We ran r2SCAN+rVV10, against HSE06's band edges on a tantalum dopant on a tungsten site in ordered W0.75Mo0.25Se2 (P-6m2, #187) and found that its trap depth of the deepest defect level, relative to the nearest band edge is 0.26 eV, its acceptor ionization energy is 0.26 eV, its classical barrier for nonradiative carrier capture is 33.65 eV and its E_peak of the acceptor emission is 1.16 eV.